{"formula": "rock-salt europium monotelluride", "sg": "Fm3̄m", "lab value": "a = 6.57 Å (rock-salt)", "xc": "rev-vdW-DF2", "a-axis length [Å]": 6.464}
{"formula": "KAg₂PS₄", "sg": "I4̄2m", "case": "on the r2SCAN structure", "xc": "HISS", "theoretical min. direct gap [eV]": 3.22}
{"formula": "fluorite europous fluoride", "xc": "HSE06+D3", "theoretical min. direct gap [eV]": 2.65}
{"formula": "CaZn₂", "sg": "Imma", "xc": "optB88-vdW", "orientation-averaged shear modulus G [GPa]": 23.0, "polycrystalline elastic modulus E [GPa]": 59.2, "polycrystalline Poisson's ratio ν": 0.287, "stiffness matrix element C11 [GPa]": 102, "stiffness matrix element C12 [GPa]": 17.5, "stiffness matrix element C13 [GPa]": 37.1}